SrPt₄P₆ in C2/m, No. 12
functional: r²SCAN
total magnetic moment per atom: 0.00 Bohr magnetons per atom

MgZrS3 in R-3
functional: r2SCAN+rVV10
total magnetic moment per atom: 0.00 Bohr magnetons per atom

HoCoSn in Pnma, No. 62
functional: r²SCAN
remark: 4f moments left out
total magnetic moment per atom: 0.00 Bohr magnetons per atom

CsCaSb in P4/nmm, No. 129
functional: r2SCAN+rVV10
total magnetic moment per atom: 0.00 Bohr magnetons per atom